| Crystal | Symmetry | Theory | Electron-phonon coupling parameter λel-ph |
|---|---|---|---|
| Nb2TiCN2 | No. 164 | linear response in r²SCAN | 1.58 |